Computed values

| compound | system | functional | remark | ¹⁷O QCC (C_Q) [MHz] | EFG asymmetry parameter η |
|---|---|---|---|---|---|
| a-InGaZnO4 | O atom (of a hydroxyl; neighbours Ga at 2.02 Å (which has 5 O), Ga at 2.08 Å (4 O), Zn at 2.10 Å (5 O); H at 0.971 Å; 0.97 Å from the defect) at an O vacancy holding two H (charge +2; as one H on metal and a hydroxyl; the missing O was bonded to 1 In and 2 Ga; nearest metals Ga at 1.9 Å, Ga at 2.1 Å, In at 2.3 Å, Zn at 2.9 Å and Zn at 3.1 Å) | LAK on r²SCAN geometries | such values missed their lab check; a learned potential made the glass; includes a lasting rearrangement of the glass | -6.35 | 0.28 |